At the CCSD(T)//ωB97X-D3(BJ) level, gaseous HfCl3(OSiH3) (name: trichloro(siloxo)hafnium) (remark: not checked against measurements) shows a vertical IE of 11.77 eV, an adiabatic IP of 10.99 eV, an adiabatic electron affinity (AEA) of 0.85 eV and a VDE of the anion of 2.24 eV.
According to PBE0-D3(BJ)//ωB97X-D3(BJ), gaseous Ru(EtCp)(dmpd) (name: (2,4-dimethylpentadienyl)(ethylcyclopentadienyl)ruthenium (DER)) (remark: not checked against measurements) has a vertical IE of 6.90 eV and an adiabatic IP of 6.46 eV.
At the r2SCAN-D4//ωB97X-D3(BJ) level, gaseous ZrF3 (name: zirconium trifluoride) shows a vertical IE of 8.16 eV.
According to PBE0-D3(BJ)//ωB97X-D3(BJ), gaseous TiCl3(NEt2) (name: trichloro(diethylamido)titanium) (remark: not checked against measurements) has a vertical IE of 9.03 eV, an electron affinity at the fixed neutral geometry of 1.51 eV, an adiabatic electron affinity (AEA) of 2.07 eV and a VDE of the anion of 2.46 eV.
According to r2SCAN-D4//ωB97X-D3(BJ), gaseous AsHI (name: hydridoiodoarsenic) (remark: not checked against measurements) has a vertical IE of 8.59 eV, an adiabatic IP of 8.58 eV and an adiabatic electron affinity (AEA) of 1.61 eV.
According to ωB97M-V//ωB97X-D3(BJ), gaseous MgCl(SH) (name: chloro(sulfanyl)magnesium) (remark: not checked against measurements) has a vertical IE of 9.90 eV, an adiabatic IP of 9.63 eV, an electron affinity at the fixed neutral geometry of 0.33 eV, an adiabatic electron affinity (AEA) of 0.87 eV and a VDE of the anion of 1.59 eV.
At the r2SCAN-D4//ωB97X-D3(BJ) level, gaseous HCS (name: thioformyl radical) (remark: not checked against measurements) shows a vertical IE of 8.61 eV, an electron affinity at the fixed neutral geometry of 0.34 eV, an adiabatic electron affinity (AEA) of 0.72 eV and a VDE of the anion of 1.12 eV.
At the ωB97M-V//ωB97X-D3(BJ) level, gaseous MoCp(CO) (name: carbonyl(cyclopentadienyl)molybdenum) (remark: a ground state's spin is unsure) shows a vertical IE of 6.58 eV and an adiabatic IP of 6.35 eV.